Relaxed structures from a DFT study of Al(acac)(CH3)2 adsorbed on Al/Ru-terminated RuAl(110)

They can include metastable forms and reference structures, such as a clean host or a free molecule. Learned potentials proposed many of the starting structures, and made any amorphous part.

A slab (Al57C7H13O2Ru56), relaxed in rev-vdW-DF2 with the first 56 atoms held:
135
Lattice="14.6617 0 0 -4.8872 12.0953 0 0 0 25" pbc="T T F"
Al 3.665 0 6
Al 10.996 0 6
Ru 1.222 0.864 6
Ru 8.553 0.864 6
Al 6.109 1.728 6
Al 13.44 1.728 6
Ru 3.665 2.592 6
Ru 10.996 2.592 6
Al 1.222 3.456 6
Al 8.553 3.456 6
Ru -1.222 4.32 6
Ru 6.109 4.32 6
Al 3.665 5.184 6
Al 10.996 5.184 6
Ru 1.222 6.048 6
Ru 8.553 6.048 6
Al -1.222 6.912 6
Al 6.109 6.912 6
Ru 3.665 7.776 6
Ru 10.996 7.776 6
Al 1.222 8.639 6
Al 8.553 8.639 6
Ru -1.222 9.503 6
Ru 6.109 9.503 6
Al -3.665 10.367 6
Al 3.665 10.367 6
Ru 1.222 11.231 6
Ru 8.553 11.231 6
Al 0 0 8.116
Al 7.331 0 8.116
Ru 4.887 0.864 8.116
Ru 12.218 0.864 8.116
Al 2.444 1.728 8.116
Al 9.774 1.728 8.116
Ru 0 2.592 8.116
Ru 7.331 2.592 8.116
Al 4.887 3.456 8.116
Al 12.218 3.456 8.116
Ru 2.444 4.32 8.116
Ru 9.774 4.32 8.116
Al 0 5.184 8.116
Al 7.331 5.184 8.116
Ru -2.444 6.048 8.116
Ru 4.887 6.048 8.116
Al 2.444 6.912 8.116
Al 9.774 6.912 8.116
Ru 0 7.776 8.116
Ru 7.331 7.776 8.116
Al -2.444 8.639 8.116
Al 4.887 8.639 8.116
Ru 2.444 9.503 8.116
Ru 9.774 9.503 8.116
Al 0 10.367 8.116
Al 7.331 10.367 8.116
Ru -2.444 11.231 8.116
Ru 4.887 11.231 8.116
Al 11.019 0.01 10.219
Ru 1.218 0.865 10.213
Ru 8.552 0.859 10.224
Al 6.107 1.724 10.236
Al 13.432 1.709 10.232
Ru 3.662 2.579 10.195
Ru 10.99 2.6 10.229
Al 1.227 3.454 10.197
Al 8.533 3.46 10.237
Ru -1.21 4.321 10.191
Ru 6.109 4.321 10.207
Al 3.659 5.184 10.205
Al 10.994 5.19 10.212
Ru 8.554 6.04 10.225
Ru 1.22 6.05 10.209
Al -1.224 6.909 10.216
Al 6.11 6.908 10.194
Ru 3.664 7.777 10.21
Ru 10.998 7.781 10.208
Al 1.222 8.642 10.201
Al 8.55 8.622 10.209
Ru -1.22 9.5 10.213
Ru 6.102 9.501 10.208
Al -3.65 10.373 10.198
Al 3.674 10.371 10.233
Ru 1.217 11.234 10.22
Ru 8.569 11.218 10.208
Al -1.223 12.09 10.222
Al 9.678 1.81 12.24
Al 14.638 0.036 12.335
Al 2.473 1.713 12.336
Ru 0.031 2.616 12.288
Al 12.26 3.435 12.271
Al 4.798 3.529 12.26
Ru 2.398 4.325 12.298
Ru 9.744 4.379 12.317
Al -0.03 5.208 12.34
Ru 12.205 6.031 12.304
Ru 4.893 6.083 12.293
Al 2.447 6.902 12.345
Al 9.77 6.939 12.337
Ru 7.303 7.74 12.301
Ru 0.016 7.791 12.303
Al -2.418 8.622 12.341
Al 4.868 8.68 12.325
Ru 2.421 9.488 12.293
Ru 9.81 9.515 12.288
Al 7.388 10.284 12.272
Ru -2.473 11.215 12.302
Al 2.517 12.042 12.323
Ru 4.922 0.881 12.372
Al 7.305 5.133 12.355
Al -0.016 10.4 12.356
Ru 12.168 0.815 12.461
Ru 7.175 2.538 12.503
Ru 4.997 11.283 12.483
O 10.203 2.375 14.016
H 4.941 1.244 14.168
C 10.994 0.104 14.308
C 11.341 1.541 14.3
C 5.98 1.833 14.254
Al 8.45 2.24 14.689
C 4.727 11.697 14.656
H 5.624 2.715 14.81
H 6.869 11.571 14.784
O 8.657 0.458 15.031
H 6.442 1.153 14.992
H 12.494 3.116 15.225
H 5.469 9.713 15.198
H 3.697 9.934 15.326
C 12.165 2.087 15.437
C 4.674 10.42 15.471
H 13.058 1.468 15.598
H 8.436 4.37 16.11
C 8.224 3.309 16.317
H 11.566 2.102 16.367
H 4.77 10.678 16.541
H 7.21 3.252 16.742
H 8.927 2.975 17.098

A slab (Al57C7H13O2Ru56), relaxed in rev-vdW-DF2 with the first 56 atoms held:
135
Lattice="14.6617 0 0 -4.8872 12.0953 0 0 0 25" pbc="T T F"
Al 3.665 0 6
Al 10.996 0 6
Ru 1.222 0.864 6
Ru 8.553 0.864 6
Al 6.109 1.728 6
Al 13.44 1.728 6
Ru 3.665 2.592 6
Ru 10.996 2.592 6
Al 1.222 3.456 6
Al 8.553 3.456 6
Ru -1.222 4.32 6
Ru 6.109 4.32 6
Al 3.665 5.184 6
Al 10.996 5.184 6
Ru 1.222 6.048 6
Ru 8.553 6.048 6
Al -1.222 6.912 6
Al 6.109 6.912 6
Ru 3.665 7.776 6
Ru 10.996 7.776 6
Al 1.222 8.639 6
Al 8.553 8.639 6
Ru -1.222 9.503 6
Ru 6.109 9.503 6
Al -3.665 10.367 6
Al 3.665 10.367 6
Ru 1.222 11.231 6
Ru 8.553 11.231 6
Al 0 0 8.116
Al 7.331 0 8.116
Ru 4.887 0.864 8.116
Ru 12.218 0.864 8.116
Al 2.444 1.728 8.116
Al 9.774 1.728 8.116
Ru 0 2.592 8.116
Ru 7.331 2.592 8.116
Al 4.887 3.456 8.116
Al 12.218 3.456 8.116
Ru 2.444 4.32 8.116
Ru 9.774 4.32 8.116
Al 0 5.184 8.116
Al 7.331 5.184 8.116
Ru -2.444 6.048 8.116
Ru 4.887 6.048 8.116
Al 2.444 6.912 8.116
Al 9.774 6.912 8.116
Ru 0 7.776 8.116
Ru 7.331 7.776 8.116
Al -2.444 8.639 8.116
Al 4.887 8.639 8.116
Ru 2.444 9.503 8.116
Ru 9.774 9.503 8.116
Al 0 10.367 8.116
Al 7.331 10.367 8.116
Ru -2.444 11.231 8.116
Ru 4.887 11.231 8.116
Al 3.685 0.005 10.197
Ru 1.223 0.849 10.196
Ru 8.548 0.863 10.193
Al 6.108 1.725 10.201
Al 13.461 1.739 10.225
Ru 3.671 2.607 10.179
Ru 11.001 2.597 10.241
Al 1.21 3.452 10.234
Al 8.563 3.457 10.228
Ru 6.106 4.313 10.198
Al 3.664 5.195 10.203
Ru 8.552 6.032 10.213
Al -1.213 6.928 10.217
Al 6.1 6.901 10.205
Ru 3.661 7.781 10.214
Ru 10.997 7.77 10.194
Al 1.219 8.626 10.213
Al 8.551 8.638 10.202
Ru -1.214 9.517 10.192
Ru 6.107 9.494 10.205
Al -3.671 10.364 10.197
Al 3.676 10.371 10.208
Ru 1.235 11.223 10.204
Ru 8.55 11.234 10.214
Al 6.104 12.088 10.204
Ru -1.229 4.346 10.305
Al 10.975 5.168 10.265
Ru 1.215 6.031 10.252
Al 2.555 1.672 12.232
Ru 12.267 0.773 12.283
Ru 4.939 0.853 12.297
Al 9.776 1.7 12.274
Ru 7.317 2.576 12.282
Al 12.26 3.334 12.304
Al 4.881 3.457 12.321
Ru 2.433 4.298 12.349
Al 7.266 5.197 12.306
Ru 4.857 6.053 12.299
Al 9.696 6.958 12.29
Ru -0.016 7.814 12.31
Ru 7.296 7.775 12.293
Al 4.872 8.634 12.348
Al -2.463 8.718 12.272
Ru 2.457 9.505 12.289
Ru 9.767 9.518 12.291
Al 7.323 10.323 12.347
Al 0.012 10.38 12.334
Ru -2.433 11.246 12.28
Ru 4.905 11.224 12.31
Al 2.479 12.083 12.341
Al 0.034 0.003 12.374
Ru 12.132 6.21 12.409
Al 2.412 6.898 12.365
Ru 0.175 2.564 12.488
Al -0.048 5.19 12.475
Ru 9.69 4.354 12.554
H 2.539 3.817 14.092
H 8.858 3.885 14.132
C 1.502 3.204 14.197
O 11.946 3.376 14.19
C 11.047 4.463 14.297
O -0.618 5.09 14.371
C -1.613 6.092 14.401
C 11.659 5.77 14.505
H -0.208 7.772 14.471
Al -0.905 3.243 14.646
H 1.895 2.304 14.698
C 9.744 4.129 14.918
H 1.122 3.841 15.021
H 11.019 6.523 14.974
C -1.071 7.337 15.051
H -1.833 8.118 15.162
H 9.785 3.177 15.464
H 9.326 4.938 15.529
H -0.645 7.088 16.041
C -0.855 2.622 16.506
H 13.142 1.751 16.623
H 0.143 2.325 16.86
H -1.227 3.408 17.185

A slab (Al57C7H13O2Ru56), relaxed in rev-vdW-DF2 with the first 56 atoms held:
135
Lattice="14.6617 0 0 -4.8872 12.0953 0 0 0 25" pbc="T T F"
Al 3.665 0 6
Al 10.996 0 6
Ru 1.222 0.864 6
Ru 8.553 0.864 6
Al 6.109 1.728 6
Al 13.44 1.728 6
Ru 3.665 2.592 6
Ru 10.996 2.592 6
Al 1.222 3.456 6
Al 8.553 3.456 6
Ru -1.222 4.32 6
Ru 6.109 4.32 6
Al 3.665 5.184 6
Al 10.996 5.184 6
Ru 1.222 6.048 6
Ru 8.553 6.048 6
Al -1.222 6.912 6
Al 6.109 6.912 6
Ru 3.665 7.776 6
Ru 10.996 7.776 6
Al 1.222 8.639 6
Al 8.553 8.639 6
Ru -1.222 9.503 6
Ru 6.109 9.503 6
Al -3.665 10.367 6
Al 3.665 10.367 6
Ru 1.222 11.231 6
Ru 8.553 11.231 6
Al 0 0 8.116
Al 7.331 0 8.116
Ru 4.887 0.864 8.116
Ru 12.218 0.864 8.116
Al 2.444 1.728 8.116
Al 9.774 1.728 8.116
Ru 0 2.592 8.116
Ru 7.331 2.592 8.116
Al 4.887 3.456 8.116
Al 12.218 3.456 8.116
Ru 2.444 4.32 8.116
Ru 9.774 4.32 8.116
Al 0 5.184 8.116
Al 7.331 5.184 8.116
Ru -2.444 6.048 8.116
Ru 4.887 6.048 8.116
Al 2.444 6.912 8.116
Al 9.774 6.912 8.116
Ru 0 7.776 8.116
Ru 7.331 7.776 8.116
Al -2.444 8.639 8.116
Al 4.887 8.639 8.116
Ru 2.444 9.503 8.116
Ru 9.774 9.503 8.116
Al 0 10.367 8.116
Al 7.331 10.367 8.116
Ru -2.444 11.231 8.116
Ru 4.887 11.231 8.116
Al 3.679 0.002 10.236
Al 10.998 0.003 10.186
Ru 1.214 0.846 10.184
Ru 8.553 0.871 10.239
Al 6.089 1.714 10.224
Al 13.437 1.725 10.202
Ru 3.665 2.603 10.197
Ru 10.999 2.597 10.197
Al 1.202 3.446 10.2
Al 8.557 3.465 10.203
Ru -1.235 4.322 10.207
Ru 6.112 4.314 10.214
Al 3.669 5.183 10.201
Al 10.989 5.182 10.209
Ru 1.214 6.031 10.192
Ru 8.557 6.055 10.206
Al -1.222 6.92 10.21
Al 6.113 6.903 10.206
Ru 3.671 7.782 10.201
Ru 11.001 7.772 10.215
Al 1.208 8.615 10.205
Al 8.565 8.646 10.203
Ru 6.119 9.5 10.212
Al -3.663 10.358 10.209
Al 3.701 10.392 10.245
Ru 8.555 11.231 10.209
Ru -1.216 9.519 10.255
Ru 1.233 11.2 10.309
Al 2.331 1.784 12.236
Al 14.653 0.003 12.332
Al 7.298 0.122 12.297
Ru 12.178 0.848 12.281
Al 9.767 1.772 12.295
Ru -0.063 2.595 12.303
Ru 7.271 2.688 12.283
Al 12.178 3.455 12.345
Ru 2.424 4.306 12.286
Ru 9.752 4.338 12.31
Al -0.016 5.168 12.333
Al 7.331 5.237 12.345
Ru 4.884 6.036 12.294
Ru 12.204 6.047 12.294
Al 2.451 6.84 12.272
Al 9.788 6.921 12.344
Ru 0.001 7.741 12.302
Ru 7.362 7.791 12.296
Al 4.962 8.597 12.305
Ru 9.783 9.501 12.302
Al 7.354 10.365 12.34
Al 4.844 3.455 12.371
Al -2.429 8.66 12.367
Ru 2.532 9.363 12.366
Ru -2.426 11.257 12.354
Ru 4.72 0.888 12.492
Al 0.057 10.357 12.494
Ru 4.912 11.217 12.452
O 7.66 0.127 14.148
H -2.514 11.73 14.104
C 3.419 0.231 14.205
C 3.758 11.178 14.315
C 1.736 9.5 14.395
C 3.127 9.849 14.438
O 0.715 10.477 14.369
H 0.354 7.819 14.53
Al 5.868 0.236 14.645
H 3.041 1.132 14.718
H 3.772 9.092 14.898
H -1.072 11.68 15.013
C 1.231 8.257 15.079
H 10.11 0.405 15.232
H 2.002 7.48 15.161
C 4.727 11.541 15.429
H 5.499 10.767 15.549
H 0.854 8.511 16.086
H 4.165 11.628 16.38
C 5.776 0.851 16.503
H 6.474 1.693 16.644
H 4.779 1.191 16.819
H 6.088 0.05 17.196

A slab (Al57C7H13O2Ru56), relaxed in rev-vdW-DF2 with the first 56 atoms held:
135
Lattice="14.6617 0 0 -4.8872 12.0953 0 0 0 25" pbc="T T F"
Al 3.665 0 6
Al 10.996 0 6
Ru 1.222 0.864 6
Ru 8.553 0.864 6
Al 6.109 1.728 6
Al 13.44 1.728 6
Ru 3.665 2.592 6
Ru 10.996 2.592 6
Al 1.222 3.456 6
Al 8.553 3.456 6
Ru -1.222 4.32 6
Ru 6.109 4.32 6
Al 3.665 5.184 6
Al 10.996 5.184 6
Ru 1.222 6.048 6
Ru 8.553 6.048 6
Al -1.222 6.912 6
Al 6.109 6.912 6
Ru 3.665 7.776 6
Ru 10.996 7.776 6
Al 1.222 8.639 6
Al 8.553 8.639 6
Ru -1.222 9.503 6
Ru 6.109 9.503 6
Al -3.665 10.367 6
Al 3.665 10.367 6
Ru 1.222 11.231 6
Ru 8.553 11.231 6
Al 0 0 8.116
Al 7.331 0 8.116
Ru 4.887 0.864 8.116
Ru 12.218 0.864 8.116
Al 2.444 1.728 8.116
Al 9.774 1.728 8.116
Ru 0 2.592 8.116
Ru 7.331 2.592 8.116
Al 4.887 3.456 8.116
Al 12.218 3.456 8.116
Ru 2.444 4.32 8.116
Ru 9.774 4.32 8.116
Al 0 5.184 8.116
Al 7.331 5.184 8.116
Ru -2.444 6.048 8.116
Ru 4.887 6.048 8.116
Al 2.444 6.912 8.116
Al 9.774 6.912 8.116
Ru 0 7.776 8.116
Ru 7.331 7.776 8.116
Al -2.444 8.639 8.116
Al 4.887 8.639 8.116
Ru 2.444 9.503 8.116
Ru 9.774 9.503 8.116
Al 0 10.367 8.116
Al 7.331 10.367 8.116
Ru -2.444 11.231 8.116
Ru 4.887 11.231 8.116
Ru 1.226 0.858 10.203
Al 6.091 1.717 10.208
Al 13.454 1.747 10.193
Ru 3.649 2.587 10.188
Ru 10.987 2.584 10.247
Al 1.212 3.453 10.196
Ru -1.224 4.329 10.198
Ru 6.111 4.309 10.194
Al 3.658 5.181 10.202
Al 10.986 5.167 10.231
Ru 1.218 6.044 10.206
Ru 8.565 6.044 10.212
Al -1.218 6.915 10.217
Al 6.104 6.904 10.197
Ru 3.651 7.774 10.195
Ru 11.008 7.774 10.201
Al 1.208 8.638 10.197
Al 8.569 8.646 10.203
Ru -1.222 9.508 10.21
Ru 6.118 9.496 10.198
Al -3.666 10.361 10.201
Al 3.681 10.378 10.222
Ru 1.236 11.235 10.247
Ru 8.562 11.248 10.196
Al -1.214 12.092 10.211
Al 6.096 12.083 10.221
Ru 8.54 0.872 10.33
Al 8.575 3.465 10.259
Ru 12.326 0.827 12.262
Ru 4.865 0.875 12.304
Al 2.437 1.711 12.323
Ru 0.01 2.604 12.305
Al 4.79 3.488 12.269
Al 12.235 3.462 12.289
Ru 2.389 4.312 12.293
Al -0.031 5.206 12.343
Al 7.311 5.249 12.285
Ru 4.874 6.035 12.291
Ru 12.206 6.054 12.29
Al 2.436 6.881 12.343
Al 9.764 6.95 12.307
Ru 0.012 7.788 12.309
Ru 7.324 7.791 12.278
Al -2.427 8.622 12.349
Al 4.87 8.575 12.287
Ru 2.43 9.463 12.27
Ru 9.809 9.507 12.307
Al 7.408 10.349 12.297
Ru -2.434 11.201 12.295
Al -4.822 12.094 12.344
Al 9.89 1.661 12.369
Ru 7.182 2.697 12.392
Al 0.007 10.376 12.351
Ru 4.97 11.124 12.376
Al 2.499 12.06 12.489
Ru 9.754 4.352 12.558
H 5.45 10.299 14.112
H 10.4 5.007 14.176
O 7.542 0.494 14.348
C 6.912 1.788 14.339
O 9.857 1.874 14.27
C 9.146 3.12 14.291
H 4.849 1.031 14.44
C 7.699 2.984 14.479
C 9.878 4.242 14.937
C 5.566 1.694 15.006
H 7.206 3.832 14.965
C 5.213 10.901 15.044
H 5.09 2.676 15.128
Al 9.133 0.495 15.28
H 10.748 3.884 15.502
H 9.234 4.89 15.545
H 6.208 11.022 15.505
H 4.65 10.156 15.635
H 5.67 1.207 15.993
C 8.885 1.101 17.13
H 8.299 2.03 17.219
H 9.856 1.286 17.619
H 8.371 0.338 17.738

A slab (Al57C7H13O2Ru56), relaxed in rev-vdW-DF2 with the first 56 atoms held:
135
Lattice="14.6617 0 0 -4.8872 12.0953 0 0 0 25" pbc="T T F"
Al 3.665 0 6
Al 10.996 0 6
Ru 1.222 0.864 6
Ru 8.553 0.864 6
Al 6.109 1.728 6
Al 13.44 1.728 6
Ru 3.665 2.592 6
Ru 10.996 2.592 6
Al 1.222 3.456 6
Al 8.553 3.456 6
Ru -1.222 4.32 6
Ru 6.109 4.32 6
Al 3.665 5.184 6
Al 10.996 5.184 6
Ru 1.222 6.048 6
Ru 8.553 6.048 6
Al -1.222 6.912 6
Al 6.109 6.912 6
Ru 3.665 7.776 6
Ru 10.996 7.776 6
Al 1.222 8.639 6
Al 8.553 8.639 6
Ru -1.222 9.503 6
Ru 6.109 9.503 6
Al -3.665 10.367 6
Al 3.665 10.367 6
Ru 1.222 11.231 6
Ru 8.553 11.231 6
Al 0 0 8.116
Al 7.331 0 8.116
Ru 4.887 0.864 8.116
Ru 12.218 0.864 8.116
Al 2.444 1.728 8.116
Al 9.774 1.728 8.116
Ru 0 2.592 8.116
Ru 7.331 2.592 8.116
Al 4.887 3.456 8.116
Al 12.218 3.456 8.116
Ru 2.444 4.32 8.116
Ru 9.774 4.32 8.116
Al 0 5.184 8.116
Al 7.331 5.184 8.116
Ru -2.444 6.048 8.116
Ru 4.887 6.048 8.116
Al 2.444 6.912 8.116
Al 9.774 6.912 8.116
Ru 0 7.776 8.116
Ru 7.331 7.776 8.116
Al -2.444 8.639 8.116
Al 4.887 8.639 8.116
Ru 2.444 9.503 8.116
Ru 9.774 9.503 8.116
Al 0 10.367 8.116
Al 7.331 10.367 8.116
Ru -2.444 11.231 8.116
Ru 4.887 11.231 8.116
Al 11.009 0.013 10.196
Ru 1.202 0.87 10.209
Ru 8.562 0.856 10.223
Al 13.423 1.72 10.21
Al 6.157 1.76 10.243
Ru 10.99 2.601 10.21
Al 8.539 3.442 10.213
Al 1.25 3.466 10.226
Ru -1.215 4.305 10.204
Al 3.63 5.166 10.24
Al 11.011 5.187 10.201
Ru 1.218 6.045 10.208
Ru 8.569 6.039 10.208
Al -1.23 6.902 10.215
Al 6.14 6.935 10.16
Ru 3.664 7.784 10.213
Ru 10.996 7.776 10.213
Al 1.209 8.638 10.185
Al 8.554 8.633 10.214
Ru -1.229 9.493 10.214
Ru 6.116 9.517 10.2
Al -3.672 10.364 10.2
Al 3.675 10.375 10.193
Ru 8.552 11.226 10.21
Al -1.263 12.073 10.165
Ru 3.687 2.583 10.263
Ru 6.091 4.337 10.265
Ru 1.218 11.238 10.262
Ru 4.911 6.154 12.246
Ru 2.499 9.406 12.248
Ru 12.204 0.839 12.316
Ru 4.867 0.892 12.258
Al 2.43 1.706 12.302
Al 9.773 1.758 12.337
Ru -0.019 2.584 12.276
Al 12.217 3.443 12.336
Ru 9.793 4.337 12.284
Al -0.041 5.207 12.316
Al 7.353 5.151 12.334
Ru 12.197 6.036 12.316
Al 2.427 6.857 12.323
Ru 7.318 7.731 12.303
Ru 0.01 7.799 12.292
Al 4.944 8.702 12.347
Ru 9.789 9.499 12.305
Al 7.363 10.333 12.342
Ru -2.446 11.198 12.278
Ru 4.929 11.251 12.286
Al 9.771 12.09 12.344
Al 4.853 3.479 12.388
Al 9.762 6.92 12.356
Al -2.438 8.615 12.358
Al 0.01 10.349 12.375
Al 2.514 12.04 12.364
Ru 7.327 2.564 12.486
Ru 2.366 4.329 12.505
O 1.095 11.742 13.698
C 5.528 0.861 14.26
O 5.087 3.621 14.313
C 6.656 1.819 14.428
Al 3.943 5.099 14.383
C 6.432 3.229 14.494
H 1.348 3.24 14.664
C 2.07 4.062 14.778
H 7.511 1.443 15.008
H -1.11 12.038 15.133
H 7.183 5.155 15.166
H 1.538 4.886 15.278
C 4.551 0.68 15.392
H 2.789 3.64 15.516
C 7.185 4.096 15.468
H 4.067 1.637 15.627
H 8.228 3.763 15.556
H 5.109 6.816 15.92
C 4.166 6.251 15.964
H 3.346 6.985 16.021
H 5.087 0.333 16.295
H 6.701 4.034 16.46
H 4.161 5.661 16.896
